Q: What does r²SCAN+rVV10 give for the reaction N-H* + HfCl4 → N-HfCl3* + HCl at a full inhibitor layer of hexafluoroacetylacetone (enol) (bound by Hhfac + NH2* → C5HO2F6* + NH3; 1.7 per nm²) on amorphous Si3N4 with 4.3 NH2 and 4.3 NH per nm² (1.16 nm² cell) (remark: one patch of a glass that a learned potential made; the slab has a lower form)?
A: The d(Hf–N) of the reacting pair at the TS is 2.07 angstrom, the d(N–H) of the reacting pair at the TS is 1.72 angstrom, the d(Hf–Cl) of the reacting pair at the TS is 3.78 angstrom and the d(H–Cl) of the reacting pair at the TS is 1.36 angstrom.

Q: What does HSE06 hybrid DFT give for one added water molecule (whole or as two hydroxyls) in amorphous In-Zn oxide (In:Zn = 2:1) (at a site beside a void where it rests at charge 0 as two hydroxyls, with O bonded to Zn at 1.94 Å, In at 2.18 Å, Zn at 2.23 Å, and O bonded to Zn at 2.20 Å, In at 2.20 Å, In at 2.21 Å, Fermi level at the conduction band minimum, against water vapour) (remark: a learned potential made the glass; not checked against measurements, and a related check on crystals missed; without dispersion; one site in one model)?
A: The energy of formation for charge state 0 is -0.48 eV.